With r2SCAN, we obtain for Ni4InSb [Cmcm] a formation energy of -0.14 eV per atom. Calculations on Ti3Re2Al [P4/mmm, no. 123] with r2SCAN yield a formation energy of -0.52 eV per atom. Calculations on Ag3SnAs7 [P2_1/m, no. 11] with a search for surface states (r2SCAN) yield a computed intrusion of empty surface bands into the bulk gap of 0.00 eV, a computed band gap narrowing due to occupied surface states of 0.00 eV and a computed part of the energy gap Eg taken up by surface states of 0.00 eV. Calculations on SrBi2Se4 [R-3m, no. 166] with r2SCAN+rVV10 yield a magnetization M of 0.00 μB per atom. With r2SCAN+rVV10, we obtain for the (21-30) face of CaGa2P2 [P6_3/mmc, no. 194] a surface energy per unit area of 1.09 J/m2. With a search for surface states (r2SCAN+rVV10), we obtain for Mg2Sn2As3P [C2] (remark: may differ on a face or cut of like energy) a computed intrusion of empty surface bands into the bulk gap of 0.18 eV, a computed band gap narrowing due to occupied surface states of 0.00 eV and a computed part of the energy gap Eg taken up by surface states of 0.18 eV. Calculations on LaGeSb [Cmcm, no. 63] with r2SCAN yield a K0 of 67 GPa. Calculations on the (301) face of Na2Sn2Se3 [I2_13, no. 199] with r2SCAN+rVV10 yield a surface energy per unit area of 0.42 J/m2. With r2SCAN, we obtain for Pr4Mg3Rh2 [P2/m, no. 10] (remark: −0.81 eV and −0.83 eV on other faces) an E_ads(H) − E_ads(CH3) (r²SCAN) of -1.05 eV. With r2SCAN+rVV10, we obtain for the (011) surface of NaSbBr4 [P2/c] a surface energy per unit area of 0.23 J/m2. With r2SCANh, we obtain for TiSn15S32 [R-3m] a magnetization M of 0.00 μB per atom. With r2SCAN, we obtain for Vac_Mg× in YMgAu [P-62m, no. 189] a change in net magnetic moment per vacancy of 0.00 Bohr magnetons. With r2SCAN, we obtain for La5Pb3 [P63/mcm] a mean atomic volume of 35.6 Å³ per atom. With r2SCAN, we obtain for the (10-10) face of Sc2RuAl3 [P6_3/mmc, no. 194] (remark: on (10−10), next to Al and Sc) an adsorption energy ΔE_ads of CH4 dissociated into neighboring fragments, calculated with r2SCAN of -0.74 eV. With r2SCAN+rVV10, we obtain for Y3Pt2Ga9 [Immm] a formation energy of -0.78 eV per atom. With r2SCAN, we obtain for VRuP2 [P21/m] a ρ_calc of 6.56 g cm⁻³, an energy above the convex hull of competing phases of 65 meV/atom, an atomization energy per atom of 5.16 eV per atom and a N(EF) of 0.34 per eV per atom. With r2SCAN, we obtain for In8Ru(PF6)7F6 [P-1] a ρ_calc of 3.71 g cm⁻³, an energy above the convex hull of competing phases of 143 meV/atom and an atomization energy per atom of 3.98 eV per atom. Calculations on 1T-titanium diselenide with vdW-DF-cx yield an area-normalized exfoliation energy of 26.8 meV Å⁻². With r2SCAN, we obtain for the (101) surface of potarite (PdHg) [P4/mmm] an adsorption energy of intact H2S (r²SCAN) of -0.36 eV. Calculations on Zn_Al in S12A7 (Sr12Al14O33) [I-4, no. 82] with r2SCAN, against HSE06's band edges yield an acceptor level above the VBM of 1.22 eV and an energy separation between the deepest defect level and the nearest band edge of 1.22 eV. With RPBE, we obtain for the (021) face of LiNiCu2 [Cmmm, no. 65] (remark: on (021), O next to Li, H to Cu and Ni) a RPBE activation energy for H2O dissociation from the gas phase of 0.37 eV, a dissociation barrier of adsorbed H2O (RPBE) of 0.82 eV and a RPBE transition-state energy for H2O dissociation of 0.37 eV. Calculations on Vac_S× in wurtzite-stannite Cu2MgSiS4 with HSE06 yield a change in net magnetic moment per vacancy of 0.00 Bohr magnetons. With HSE06+D3, we obtain for ordered CdTe0.75S0.25 [Pmm2, no. 25] a computed VBM–CBM gap of 1.43 eV. With r2SCAN, we obtain for F_i in ordered Sn0.125Ge0.875 [P-43m, no. 215] an Eb of one added F atom of 2.06 eV, a V(host + one F atom) − V(host) of 4.3 Å3 and a net cell magnetic moment change ΔM for one added F atom of 0.00 Bohr magnetons.